PET-OMAD-S+D3(BJ) (machine-learned potential) run on Bi2Sb2Se3Te3 [Pm], shear strain of +3% between the [100] and [010] directions finished: strain energy = 2.097 meV atom⁻¹, σ_shear = 0.777 GPa